Computed values

| Crystal | System | Method | Remark | Result |
|---|---|---|---|---|
| amorphous In-Ga-Zn-O (In:Ga:Zn = 2:3:1) | In atom (bonded to 6 O; 3.97 Å from the defect) at interstitial H (charge -1; as a hydroxyl; nearest metals Zn at 2.3 Å, Zn at 2.4 Å, Ga at 2.5 Å, Ga at 2.6 Å and Zn at 2.7 Å) | LAK on r2SCAN geometries | such values missed their lab check, which had only other elements; a learned potential made the glass; metals trap two of the electrons, and in HSE06 such forms are almost never as stable as charge +1 | C_Q(¹¹⁵In) -231 MHz |
| In₂O₃ in the amorphous phase | In atom (with a share of the trapped electrons; neighbours O at 2.06, 2.13, 2.19 and 2.29 Å; nearest metal In at 2.93 Å; 2.93 Å from the defect) at interstitial H (charge -1; as a hydroxyl; nearest metals In at 2.4 Å, In at 2.6 Å, In at 2.6 Å, In at 2.9 Å and In at 2.9 Å) | DFT (r2SCAN) | such values missed their lab check, which had only other elements; a learned potential made the glass; it may ionize in a larger cell; metals trap two of the electrons, and in HSE06 such forms are almost never as stable as charge +1; includes a lasting rearrangement of the glass | C_Q(¹¹⁵In) 359 MHz; asymmetry parameter η of the electric field gradient tensor 0.65 |
| amorphous In-Ga oxide (In:Ga = 2:1) | In atom (bonded to 6 O; 3.80 Å from the defect) at interstitial H (charge -1; as a hydroxyl; nearest metals In at 2.1 Å, In at 2.4 Å, In at 2.4 Å, In at 2.7 Å and In at 2.8 Å) | LAK on r2SCAN geometries | such values missed their lab check, which had only other elements; a learned potential made the glass; the structure isn't a minimum in HSE06; it may ionize in a larger cell; metals trap two of the electrons, and in HSE06 such forms are almost never as stable as charge +1 | C_Q(¹¹⁵In) 349 MHz |
| a-InGaO (In:Ga = 3:1) | In atom (bonded to 5 O; 3.80 Å from the defect) at an O vacancy holding two H (charge 0; as two H on metals; the missing O was bonded to 4 In; nearest metals In at 2.2 Å, In at 2.2 Å, In at 2.2 Å, In at 2.4 Å and In at 3.7 Å) | DFT (r2SCAN) | such values missed their lab check, which had only other elements; a learned potential made the glass | C_Q(¹¹⁵In) 279 MHz; asymmetry parameter η of the electric field gradient tensor 0.52 |